monoclinic Ag2GeO2 (space group C2/c, no. 15), +3% uniaxial strain along [001] by MACE-MPA-0 (machine-learned potential) => energy relative to the unstrained cell 3.968 meV/atom, uniaxial stress, positive in tension 2.414 GPa